With DFT (LDA), we obtain for Sb<sub>4</sub>SnY<sub>3</sub> (space group Pm-3m) (remark: doubtful: the cell and its end members may not have kept one structure) an enthalpy of mixing ΔH<sub>mix</sub> from the Fm-3m end members SnSb and YSb of 80.38 meV per atom.